{"formula": "amorphous InGaZnO4 quenched at 270 K/ps", "case": "O atom (bonded to 1 Ga and 3 Zn; 3.88 Å from the defect) at interstitial H (charge +1; as a hydroxyl; nearest metals Zn at 2.4 Å, In at 2.6 Å, Ga at 2.6 Å, In at 2.8 Å and In at 2.9 Å)", "xc": "LAK on r²SCAN geometries", "remark": "such values missed their lab check; a learned potential made the glass", "¹⁷O NMR quadrupolar coupling parameter C_Q [MHz]": -3.09}
{"formula": "BPSG with an atomic ratio B:P:Si = 3:2:14 (modeled as Si28B6P4O75)", "case": "one Kr atom, at one cell's lowest site, centred 2.9 Å from the nearest atom of the undisturbed glass, closest contact Kr to O 3.12 Å, at rest", "xc": "r²SCAN+rVV10", "remark": "the glass is a bond-switching model", "krypton partial charge from Bader analysis [e]": 0.02, "max. glass-atom displacement [angstrom]": 1.08, "strain energy stored in the glass [eV]": 0.08, "host distortion energy retained after the gas is removed [eV]": 0.04}
{"formula": "initially bare m-ZrO2(-111) at an oxygen replacement density of 0.8 nm⁻², with 2 Br taking the place of each O", "case": "reaction O(surface) + Br2(g) → 2 Br(surface) + 1/2 O2(g), 1.33 nm² cell", "xc": "rev-vdW-DF2//r²SCAN+rVV10", "remark": "not checked against measurements", "mean ΔE_rxn from zero up to this coverage [eV]": -0.63}
{"formula": "breaking of the Si–O bond by aqueous HF plus H3O⁺ in a Si(NH2)3-OSiH3 cluster representing silicon oxynitride", "case": "3 further explicit waters, etchant at 1 mol/L, its parts already together, associative path", "xc": "ωB97M-V/SMD//B3LYP-D4", "remark": "this method missed its lab check", "ΔE(IM3, adduct) relative to separated reactants [kJ/mol]": -192.2, "electronic energy of the fourth transition state (hydrogen transfer) relative to the isolated reactants [kJ/mol]": -177.1, "electronic energy of INT4 (adduct) relative to the separated reactants [kJ/mol]": -177.0, "electronic energy of the fifth transition state relative to the separated reactants (H transfer) [kJ/mol]": -157.1, "ΔE_elec(separated reactants → adduct IM5) [kJ/mol]": -167.8, "electronic energy of the sixth transition state relative to the separated reactants (Si-O breaks) [kJ/mol]": -152.9}
{"formula": "H-terminated Si(100)-(2×1) (one H per dimer atom)", "case": "surface Si atom (bonded to H and 3 Si; level with the surface's top heavy atom; one of 8 alike)", "xc": "PBEsol ΔSCF on r²SCAN+rVV10 geometries", "Si 2p3/2 XPS binding energy on the vacuum scale with single-line experimental calibration [eV]": 104.21, "ΔEB(Si 2p3/2) relative to the substrate line [eV]": 0.22}
{"formula": "adsorbed C2H2 on Si-terminated tetragonal WSi2(112)", "xc": "rev-vdW-DF2", "remark": "this method missed its lab check on binding energies", "Gibbs free energy change on adsorption (harmonic) at 200 °C and 10 Pa [eV]": -0.97, "Gibbs free energy change on adsorption (harmonic) at 300 °C and 10 Pa [eV]": -0.71, "Gibbs free energy change on adsorption (harmonic) at 400 °C and 10 Pa [eV]": -0.44}
{"formula": "amorphous Al2O3 with 7.2 OH per 100 Å² of surface", "case": "reaction [C2H5O]* + MoCl5 → Cl* + [C2H5O]MoCl4 at a full inhibitor layer of ethanol (bound by EtOH + OH* → C2H5O* + H2O; 5.4 per nm²), less one molecule per cell,, 1.11 nm² cell, gas at 10 Pa", "xc": "transition-state theory on HSE06-D3(BJ)//r²SCAN+rVV10", "remark": "not checked against measurements; in the adsorbed product the ligand only bridges to the surface; no saddle was found; one patch of a glass that a learned potential made; the products lie above the transition state; the slab has a lower form; with estimated vibrations", "log10 of the net rate per site in s⁻¹ at 250 °C, for this reaction in the absence of competing ones": 3.9, "log10 of the net rate per site in s⁻¹ at 400 °C, for this reaction in the absence of competing ones": 3.6, "log10 of the net rate per site in s⁻¹ at 550 °C, for this reaction in the absence of competing ones": 2.8}
{"formula": "Sr replacing Al at the 180° (11-20) DW in wurtzite-phase AlN", "case": "the armchair inversion boundary, charge -1, one defect per 107 Å² of wall, wall moving held flat", "xc": "PBEsol on r²SCAN+rVV10 geometries", "remark": "not checked against measurements", "Eb of the pristine domain wall (same wall area) [eV]": 1.873}
{"formula": "bare Cu(111)", "case": "ordered monolayer of the thiol C12H10S (R-SH → RS* + ½ H2, R = biphenyl-4-yl), 3.64 molecules per nm², 1 per cell", "xc": "optB88-vdW on rev-vdW-DF2 geometries", "remark": "not checked against measurements; noisy by about 0.05 eV", "work function of the unfunctionalized surface [eV]": 5.08}
{"formula": "Si-terminated MnP-type RhSi(011) with Mg substituted for one Rh atom 0.8 Å below the surface", "case": "axes b < a < c, Mg relaxes off the site", "xc": "rev-vdW-DF2", "remark": "this method missed its lab check on pure metals", "formation energy of substitutional Mg on the Rh site (referenced to the elemental solids) [eV]": 1.08, "impurity segregation energy, E(this site) − E(same site type 3.3 Å deep) [eV]": -0.58}
{"formula": "rutile TiO2", "case": "(110) film strained 50% of the way to the lattice of WO2, space group Imma", "xc": "r²SCAN+rVV10", "remark": "not checked against measurements", "normalised weight w_O at the valence band edge": 0.94, "normalised weight w_Ti at the valence band edge": 0.06, "titanium character of the conduction-band-edge states": 0.94, "oxygen character of the conduction-band-edge states": 0.06}
{"formula": "polar orthorhombic (Pca21) ZrO2 with C on 3.12% of the cation sites", "case": "stress-free, one quasi-random Zr31CO64 cell, single domain, axis 1 the long one and 3 along the polarization as counted from fluorite", "xc": "HSE06 hybrid DFT", "remark": "not checked against measurements", "second-order elastic constant C11 [GPa]": 331, "second-order elastic constant C22 [GPa]": 379, "second-order elastic constant C33 [GPa]": 384, "second-order elastic constant C23 [GPa]": 125, "second-order elastic constant C13 [GPa]": 99, "second-order elastic constant C12 [GPa]": 124}
{"formula": "wurtzite AlN", "case": "oxygen–zirconium complex (ON–ZrAl), charge 0, Cs symmetry", "xc": "PBEsol at r²SCAN's lattice", "remark": "the ground state's spin is unsure", "average O–Al bond length over 2 bonds to the defect O [angstrom]": 1.830}
{"formula": "gaseous SiH2Me", "case": "name: dihydrido(methyl)silicon", "xc": "ωB97M-V without VV10//ωB97X-D3(BJ)", "remark": "not checked against measurements", "isotropic static electronic polarizability [Å3]": 7.00}
{"formula": "H at an O vacancy site in amorphous In Ga oxide with In and Ga in the atomic ratio 1:2", "case": "charge +1, with H bonded to In at 1.90 Å, In at 1.98 Å, In at 2.45 Å, and 2.39 Å from the nearest O", "xc": "r2SCAN meta-GGA", "remark": "a learned potential made the glass; this method's wavenumbers just missed their lab check", "top harmonic frequency among the H vibrations [1/cm]": 1449, "q_Bader(H) [e]": -0.46}
{"formula": "reaction CHCHCC(C)O* + O* → CCHCC(C)O* + OH* on the Ir(211) surface", "xc": "harmonic transition-state theory on RPBE//rev-vdW-DF2", "lg(kf/s⁻¹) at 200 °C, site-normalised, unit coverages": -10.8, "lg(kf/s⁻¹) at 300 °C, site-normalised, unit coverages": -6.7, "lg(kf/s⁻¹) at 400 °C, site-normalised, unit coverages": -3.8, "base-10 logarithm of the per-site reverse rate constant in s⁻¹ at 300 °C and unit coverages": -2.8}
{"formula": "fluorine substituting for oxygen in amorphous indium gallium zinc oxide (In:Ga:Zn = 3:1:2)", "case": "at an O site originally bonded to In at 2.10 Å, In at 2.18 Å, In at 2.21 Å, In at 2.27 Å", "xc": "DD-PBE0", "remark": "a learned potential made the glass; not checked against measurements; one site in one model", "energy change on filling the oxygen vacancy from ½F2 (charge 0 before and +1 after, Fermi level at the conduction band edge, negative if favourable) [eV]": -4.60, "energy change on filling the oxygen vacancy from ½F2 (charge +2 before and +1 after, Fermi level at the conduction band edge, negative if favourable) [eV]": -4.89}
{"formula": "dissociation of an isolated InH2Br molecule into InH2 and Br⁻ upon capture of a free electron", "xc": "B2GP-PLYP-D3(BJ)//ωB97X-D3(BJ)", "remark": "not checked against measurements", "thermochemical threshold at 0 K [eV]": 0.45}
{"formula": "bare (001) face of TiSi2 in the C54 structure (Strukturbericht notation)", "case": "reaction EtOH → OEt* + H* (by O-H scission; EtOH = ethanol), 1.57 nm² cell", "xc": "optB88-vdW//r²SCAN+rVV10", "remark": "r2SCAN+rVV10 missed its lab check on barriers; the slab has a lower form", "barrier height measured from the adsorbed state [eV]": 0.50, "ETS − E(separated reactants) [eV]": -0.70}
{"formula": "SiO2(101) (α-cristobalite, single SiOH: 4.9 nm⁻²)", "case": "N atom (in C7H11NZr; bonded to 2 C and Zr; accepting an H bond from O) of the adsorbed product of the step O-Zr(C5H5)(NMe2)2* + H → O-Zr(C5H5)(NMe2)* + HNMe2 (earlier: ZrCp(NMe2)3 binds at O-H and loses NMe2 as HNMe2), coverage 0.61 per nm²", "xc": "r²SCAN ΔSCF on r²SCAN+rVV10 geometries", "remark": "not checked against measurements; the product may have lower forms", "ΔEB(N 1s) vs. gas-phase CpZr[N(CH3)2]3 (N bonded to 2 C and Zr) [eV]": -0.01, "initial-state part of the N 1s shift (relative to N bonded to 2 C and Zr in gaseous ZrCp(NMe2)3) [eV]": 0.46, "final-state (screening) part of the N 1s shift (relative to N bonded to 2 C and Zr in gaseous ZrCp(NMe2)3) [eV]": -0.47}
{"formula": "aqueous reaction between the OH⁻ anion and SiCl3-Cl that breaks the Si–Cl bond", "case": "3 further explicit waters, etchant at 1 mol/L, associative path", "xc": "ωB97M-V/SMD//B3LYP-D4", "remark": "this method missed its lab check", "overall free-energy barrier ΔG‡ (25 °C, largest climb from the reactants or any earlier minimum) [kJ/mol]": 51.1, "log10 of the Eyring rate constant per bond (s⁻¹) at 25 °C and 1 M etchant": 3.8, "log10 of the bimolecular Eyring rate constant per bond (L mol⁻¹ s⁻¹, 25 °C, dilute limit)": 3.8}
{"formula": "nickel silicide NiSi", "sg": "#62", "case": "niobium-on-silicon substitution (NbSi)", "xc": "RPBE", "remark": "not checked against measurements", "ΔEf relative to the most stable Nb site (Ni-rich limit set by E_f = 0 for a native defect) [eV]": 0.00, "ΔEf relative to the most stable Nb site (Si-rich limit set by E_f = 0 for a native defect) [eV]": 2.71, "relative formation energy of Nb (most stable site = 0) at chemical potentials midway between the two limits [eV]": 0.84}
{"formula": "elementary step BH3* → BH2* + H* on Cl-covered Mo(110) with 8.9 preadsorbed Cl atoms per nm²", "case": "1.12 nm² cell", "xc": "harmonic transition-state theory on optB88-vdW//rev-vdW-DF2", "remark": "the same calculation in rev-vdW-DF2 missed its lab check on clean surfaces' barriers; the layer rearranges into a higher form than its reference, and a lower one may exist", "log10 of the forward rate coefficient in s⁻¹ at 200 °C": 9.6, "log10 of the forward rate coefficient in s⁻¹ at 300 °C": 10.2, "log10 of the forward rate coefficient in s⁻¹ at 400 °C": 10.6, "base-10 logarithm of the per-site reverse rate constant in s⁻¹ at 300 °C and unit coverages": 8.3}
{"formula": "the gas-phase ion-pair formation e⁻ + MoCp(CO)2(NO) → Mo(CO)2(NO)⁺ + Cp⁻ + e⁻", "xc": "B2GP-PLYP-D3(BJ)//ωB97X-D3(BJ)", "remark": "not checked against measurements", "thermochemical threshold at 0 K [eV]": 10.25}